First-principles data

3C-aluminum nitride
functional: r2SCAN, Reuss's bound at 300 K
Reuss bulk modulus at 300 K by r2SCAN: 204.5 GPa
observed: AlN (wurtzite, P63mc): bulk modulus 208 GPa

Ti$_2$Sc$_2$Be$_2$MgO$_{10}$ (#14)
functional: DFT (r2SCAN)
calculated band gap: 3.65 eV

CoSnNb2O8 (C2/m)
functional: r2SCAN+U
bulk modulus: 179 GPa

Pt2Te (P63/mmc)
functional: DFT (r2SCAN)
volume: 19.6 Å³/atom

NbZrBa$_2$O$_6$ (#225)
functional: DFT (r2SCAN)
magnetic moment: 0.00 μB/atom

SnMg$_2$GeN$_4$ (#31)
functional: DFT (r2SCAN)
static dielectric constant: 9.2

Rh$_3$Ge$_2$Sb (#191), (0001) surface
functional: r2SCAN+rVV10
remark: perhaps lowered by a distortion
surface energy: 1.46 J/m2

Ba16Mn8O25 (P2)
functional: r2SCAN+U
bulk modulus: 77 GPa

In$_2$Ti$_4$CN (#164)
functional: DFT (PBEsol)
formation energy: -0.99 eV/atom

Cu2CdGeTe2S2 (C2), (100) surface
functional: DFT (r2SCAN)
ionization potential: 4.89 eV

AlIn$_4$N$_5$ (#36)
functional: r2SCAN+rVV10
bulk modulus: 156 GPa

TaHg$_4$Bi$_2$F$_{12}$ (#1)
functional: r2SCAN+rVV10
calculated band gap: 0.00 eV

Ta$_2$AgKSi$_4$O$_{14}$ (#35)
functional: hybrid DFT (HSE06)
calculated band gap: 5.12 eV

TiGaLiGeO$_6$ (#8)
functional: DFT (r2SCAN)
remark: without LO-TO splitting
highest zone-center phonon: 814 cm-1

In3Sn (Pm-3m)
functional: r2SCAN+rVV10, from the Fermi surface
mean plasma frequency: 9.99 eV

CuTmO$_3$ (#62)
functional: r2SCAN+U+rVV10
volume: 10.3 Å³/atom

NiNb$_2$ (#140), (211) surface, spin polarization neglected
functional: DFT (r2SCAN)
surface energy: 2.45 J/m2

SbTe (#166)
functional: r2SCAN+D4
formation energy: 0.04 eV/atom

HfTe$_4$ (#11)
functional: vdW-DF3-opt2
volume: 32.4 Å³/atom

AlBiBa$_2$Te$_3$Se$_2$ (#14)
functional: Meep, on r2SCAN with the gap of HSE06
wire-grid extinction ratio at 248 nm: 48.8 dB
wire-grid transmittance at 248 nm: 40 %

Sn3S4 (C2/m), (001) surface
functional: r2SCAN+rVV10
surface energy: 0.22 J/m2

Be$_2$ZnTe$_3$ (#156), temperature: 300
functional: Boltzmann equation in the hybrid HSE06
mean lattice thermal conductivity at 300 K by the Boltzmann equation in HSE06: 22.46 W/(m K)
lattice thermal conductivity in its worst direction at 300 K by the Boltzmann equation in HSE06: 16.98 W/(m K)
ratio of the best direction's lattice thermal conductivity to the worst's at 300 K by the Boltzmann equation in HSE06: 1.48
mean width of the phonons, as a share of their frequency, at 300 K by the Boltzmann equation in HSE06: 0.55 %
share of the lattice thermal conductivity that is tunnelling between modes at 300 K by the Boltzmann equation in HSE06: 0.33 %

Al$_3$Cu (#63)
functional: DFT (r2SCAN)
volume: 15.8 Å³/atom

BiCaNaRb$_2$Se (#129), (101) surface
functional: r2SCAN+rVV10
surface energy: 0.40 J/m2